Calculated properties

transition-state theory on rev-vdW-DF2//r²SCAN+rVV10 run on Si(110) with H termination away from the reaction site, reaction GeH3CH3(g) → GeH2CH3* + H* (dissociative adsorption) at two bonded surface atoms (bare Si and bare Si), cell cross-section 1.25 nm² parallel to the surface (remark: r2SCAN+rVV10 missed its lab check on barriers) finished: log10 of the rate of crossing the barrier in s⁻¹ (from the gas at 1 Torr, per free site, 400 °C) = 1.6, log10 of the rate of crossing the barrier in s⁻¹ (from the gas at 1 Torr, per free site, 600 °C) = 1.7, log10 of the rate of crossing the barrier in s⁻¹ (from the gas at 1 Torr, per free site, 800 °C) = 1.7, log10 of the rate of crossing the barrier in s⁻¹ (from the gas at 1 Torr, per free site, 1000 °C) = 1.8, log10 of the rate constant of crossing the barrier in s⁻¹ (from the adsorbed state, 400 °C) = 9.2, log10 of the rate constant of crossing the barrier in s⁻¹ (from the adsorbed state, 600 °C) = 10.0